First-principles data

With r2SCAN with HSE06 band edges, we obtain for a Pt antisite on the Zn site in Sr3ZnPtO6 (R-3c) an emission width at 300 K (hole capture at charge -1) of 0.72 eV.